Simulation summary

* ZnTiO3 [Cmc21]: HSE06 hybrid DFT ΔEf -2.48 eV/atom; vs lab value: ZnTiO3 (R-3): formation enthalpy = -309.1 kcal/mol (298 K)
* Co5GaAl4 [P4/mmm]: HSE06 hybrid DFT (remark: doubtful: it includes the strain energy of another functional's geometry) ΔEf -0.38 eV/atom
* orthorhombic W₂Ru₂Cu₃Ni [Fmmm]: r2SCAN meta-GGA ΔEf 0.23 eV/atom
* orthorhombic Ta₂C (tantalum hemicarbide) [Pnma]: HSE06 hybrid DFT ΔEf -0.78 eV/atom; vs lab value: Ta2C (P-3m1): formation enthalpy = -197.5 kJ/mol (298 K)
* monoclinic ScInAl₂N₄ [C2/m]: TM (remark: doubtful: it includes the strain energy of another functional's geometry) ΔEf -1.04 eV/atom
* monoclinic Ti₂NiAs [P2₁/m]: r²SCAN+rVV10 ΔEf -0.78 eV/atom
* TiRuRhZn [P4mm]: r2SCAN meta-GGA ΔEf -0.64 eV/atom
* HfZrTaS6 [P312]: rVV10 ΔEf -1.49 eV/atom
* cubic LuAlH₆ [Fm3̄m]: SevenNet-0 (machine-learned potential) ΔEf -0.16 eV/atom
* tetragonal Ta₄Nb₄Co [I4/mmm]: HSE06 hybrid DFT ΔEf 0.07 eV/atom
* SrLaAg2Ge2 [P-3m1]: HSE06 hybrid DFT (remark: doubtful: it includes the strain energy of another functional's geometry) ΔEf -0.57 eV/atom
* orthorhombic Cd₂Zn₂S₃Se [Fmm2]: DFT-LDA (remark: doubtful: it includes the strain energy of another functional's geometry) ΔEf -0.70 eV/atom
* hexagonal YNiSn [P6̄2m]: HSE06 hybrid DFT (remark: doubtful: it includes the strain energy of another functional's geometry) ΔEf -0.76 eV/atom
* orthorhombic Al₃PAsSb [C222₁]: DFT-LDA (remark: doubtful: it includes the strain energy of another functional's geometry) ΔEf -0.39 eV/atom
* RuAl5 [I4/mcm]: DFT (PBEsol) ΔEf -0.31 eV/atom
* Sc6Sn2Si [P-62m]: DFT (PBEsol) ΔEf -0.65 eV/atom